Formula	Symmetry	Method	Electronic DOS at the Fermi energy [per eV per atom]
NiPdAs	P4/nmm	r²SCAN	0.77
Y3Ir8In	#160	r²SCAN	0.95
CaScPd	#129	r²SCAN	0.99
Pd8Zn2In	C2/m	r²SCAN	0.34
SrPtZn2	#160	r²SCAN	0.47
Y5RuGe2	#62	r²SCAN	0.55
ScSnSe3	#36	r2SCAN+rVV10	0.18
Ag2FeO4	#70	r2SCAN+U	0.21
Mg2PdCu	#123	r²SCAN	0.34
Y5Ga2Bi2	Cmce	r2SCAN+rVV10	0.26
NaAg2US4	I-4m2	r²SCAN	0.078
Mn5Te8	#164	r2SCAN+rVV10	0.37
VCo3Ni12	#123	r²SCAN	1.15
Y3Sc7	C2/m	r²SCAN	1.18
HfZr6Bi2	#189	r²SCAN	0.56
Hf2Zn3In	#69	r²SCAN	0.41